First-principles data

When Al₂BAs₃ (No. 119) (biaxial ε∥ = -0.5%, (110) plane) is calculated with PBEsol, the strain along the (110) plane normal is 0.487 %.